ordered Hf<sub>0.5</sub>Zr<sub>0.5</sub>O<sub>2</sub> (space group Pc, No. 7), Ta<sub>Hf</sub>-Al<sub>Zr</sub>, polar orthorhombic phase, Hf and Zr in alternate (001) planes, charge -1, spin 1/2, about C1 symmetry, nucleus: Zr with 7 O at 2.05 to 2.31 Å, 3.43 Å from the atom with the most spin by HSE (remark: hardly checked against measurements for such a metal; the isotropic part lacks core polarization) -> axial ⁹¹Zr hyperfine coupling b (A∥ = a + 2b) 0.31 MHz
In-Ga-O in the amorphous phase (In:Ga at. ratio 1:2), O atom (bonded to 3 Ga; 3.36 Å from the defect) at an O vacancy holding one H (charge +1; as H on metal; the missing O was bonded to 3 In and 1 Ga; nearest metals Ga at 1.9 Å, In at 2.1 Å, In at 2.3 Å, In at 2.7 Å and In at 3.6 Å) by HSE06 on r²SCAN geometries (remark: such values missed their lab check; a learned potential made the glass) -> quadrupole coupling C_Q of ¹⁷O 4.94 MHz